{"formula": "tetragonal LiBrF4", "sg": "I-4", "xc": "DFT (r2SCAN)", "mean atomic volume [Å3/atom]": 15.1}
{"formula": "orthorhombic SrLa2NiS2", "sg": "Cmcm", "xc": "DFT (r2SCAN)", "mean atomic volume [Å3/atom]": 25.6}